First-principles data

With HSE, we obtain for rubidium platinum oxide (Rb2PtO) (P4/mmm) a net magnetization of 0.00 μB per atom.